First-principles data

elementary step SiH₂I₂* → SiH₂I* + I* on TaSi₂(101̄2) (Si termination) with CH₃ pre-adsorbed at 7.9 per nm², lateral cell area: 1.53 nm² by rev-vdW-DF2 (remark: this method missed its lab check on clean surfaces' barriers; the layer has a lower arrangement that the search missed; the surface itself rearranges; a lower path, on which other bonds change too, may exist; the barrier may be too low, as DFT didn't follow the whole path) → saddle-point energy with respect to the gaseous reactant 1.56 eV
the reaction Si2H6* → SiH3SiH2* + H* on Mo(321) precovered with 10.8 F per nm², 1.11 nm² cell by r2SCAN+rVV10//rev-vdW-DF2 (remark: the same calculation in rev-vdW-DF2 missed its lab check on clean surfaces' barriers; the saddle is mainly another motion than the bond's breaking; the top lies below the separated reactants or products) → saddle-point energy with respect to the gaseous reactant -1.53 eV
surface reaction Rh(hfac)(CO)₂* -> Rh(hfac)(CO)* + CO* over the (211) facet of Rh precovered with 5.6 Al per nm², 1.78 nm² cell, hfac: hexafluoroacetylacetonate by RPBE//rev-vdW-DF2 → saddle-point energy with respect to the gaseous reactant -2.52 eV
reaction Ru(C6H6)(chd)* → Ru(cyclo[CH2CHCHCHCHCH])(C6H6)* + H* on Ru(10-15) precovered with 1.2 chd per nm², 1.69 nm² cell, chd: 1,3-cyclohexadiene by RPBE//rev-vdW-DF2 (remark: DFT didn't follow the whole path) → saddle-point energy with respect to the gaseous reactant 0.37 eV
reaction Cu(hfac)(vtms)* → Cu(CF3C(O)CC(CF3)O)(vtms)* + H* on Al-terminated θ-CuAl2(001) precovered with 5.5 C2H5 per nm², 1.83 nm² cell, hfac: hexafluoroacetylacetonate, vtms: vinyltrimethylsilane, SiC5H12 by optB88-vdW//rev-vdW-DF2 (remark: the same calculation in rev-vdW-DF2 missed its lab check on clean surfaces' barriers; the surface itself rearranges; the layer rearranges into a higher form than its reference, and a lower one may exist; any barrier to entering the layer is left out) → saddle-point energy with respect to the gaseous reactant 2.05 eV
surface reaction SiI₃N(C(CH₃)(NCH(CH₃)₂))(CH(CH₃)₂)(ads) → iPr-amd(ads) + SiI₃(ads) on the Co/Si termination of CoSi₂(110), iPr-amd: N,N'-diisopropylacetamidinate by r2SCAN+rVV10//rev-vdW-DF2 (remark: the same calculation in rev-vdW-DF2 missed its lab check) → saddle-point energy with respect to the gaseous reactant 0.34 eV
decomposition of SiH₃N(CH₃)₂* to N(CH₃)₂* + SiH₃* on CO-covered Co/Si-terminated CoSi(100) at 3.4 CO/nm², lateral cell area: 1.17 nm² by RPBE//rev-vdW-DF2 (remark: only an estimate, as no saddle converged) → saddle-point energy with respect to the gaseous reactant 0.30 eV
decomposition of surface-bound PtCl₂(CO)₂ to surface-bound PtCl(CO)₂ and Cl on Si-terminated PtSi(011) (b < a < c) bearing an Pt precoverage of 17.7 per nm², lateral cell area: 1.58 nm² by RPBE//rev-vdW-DF2 (remark: the surface itself rearranges) → saddle-point energy with respect to the gaseous reactant -1.00 eV
the reaction HCl* → Cl* + H* on Ru/Si-terminated CsCl-type RuSi(110) precovered with 8.2 Cl per nm², 0.97 nm² cell by r2SCAN+rVV10//rev-vdW-DF2 (remark: the same calculation in rev-vdW-DF2 missed its lab check on clean surfaces' barriers; the layer has a lower arrangement that the search missed; the surface itself rearranges; the layer rearranges into a higher form than its reference, and a lower one may exist; the search may have missed a lower arrangement of the layer) → saddle-point energy with respect to the gaseous reactant 0.45 eV
the reaction Si3H8* → SiH3SiH2SiH2* + H* on Si-terminated NbSi2(10-12) precovered with 16.3 F per nm², 1.53 nm² cell by r2SCAN+rVV10//rev-vdW-DF2 (remark: the same calculation in rev-vdW-DF2 missed its lab check on clean surfaces' barriers; the layer has a lower arrangement that the search missed; the barrier may be far too high, as the path may not begin at the reactant's lowest pose; the surface itself rearranges; counts from the reactant's rearranged layer; the top may be too high, as its layer is in a higher form than the reactant's; may include a further rebuilding of the surface) → saddle-point energy with respect to the gaseous reactant 1.65 eV
CH₃CH₂I* → C₂H₅* + I* step on the (111) facet of Ir precovered with 1.9 hfac per nm², 1.61 nm² cell, hfac: hexafluoroacetylacetonate by r2SCAN+rVV10//rev-vdW-DF2 (remark: the same calculation in rev-vdW-DF2 missed its lab check on clean surfaces' barriers; any barrier to entering the layer is left out; further bonds break past the saddle) → saddle-point energy with respect to the gaseous reactant -1.22 eV
the reaction SiCl2I2* → SiClI2* + Cl* on Si-terminated HfSi(210) (axes b < c < a) by optB88-vdW//rev-vdW-DF2 (remark: the same calculation in rev-vdW-DF2 missed its lab check; it probably has a faster way to split) → saddle-point energy with respect to the gaseous reactant -2.26 eV
reaction ScCp2Cl* → Sc(cyclo[CCHCHCHCH])CpCl* + H* on Al/Sc-terminated Al3Sc(111) precovered with 10.3 H per nm², lateral cell area: 2.03 nm² by optB88-vdW//rev-vdW-DF2 (remark: the same calculation in rev-vdW-DF2 missed its lab check on clean surfaces' barriers; any barrier to entering the layer is left out) → saddle-point energy with respect to the gaseous reactant -0.10 eV
decomposition of surface-bound C₂H₆ to 2 surface-bound CH₃ fragments on aluminum/ruthenium-terminated RuAl(110) by RPBE//rev-vdW-DF2 (remark: only an estimate, as no saddle converged) → saddle-point energy with respect to the gaseous reactant 2.77 eV
reaction Ti(N(CH3)2)3(Cp)* → Ti(CH3NCH2)(N(CH3)2)2(Cp)* + H* on Si-terminated C54-TiSi2(111) precovered with 8.8 Cl per nm², lateral cell area: 1.82 nm² by rev-vdW-DF2 (remark: this method missed its lab check on clean surfaces' barriers; the surface itself rearranges; counts from the reactant's rearranged layer; may include a further rebuilding of the surface; any barrier to entering the layer is left out; only an estimate, as no saddle converged) → saddle-point energy with respect to the gaseous reactant -0.44 eV
elementary step MoO₂Br₂* → MoO₂Br* + Br* on Mo₃Si(110) (Si termination) with N(CH₃)₂ pre-adsorbed at 3.7 per nm², lateral cell area: 1.35 nm² by RPBE//rev-vdW-DF2 (remark: the barrier may be too high, as the path starts above the reactants' lowest state; the layer rearranges into a higher form than its reference, and a lower one may exist; the search may have missed a lower arrangement of the layer) → saddle-point energy with respect to the gaseous reactant 0.74 eV, TS energy shift, covered minus clean surface, gas-referenced 1.80 eV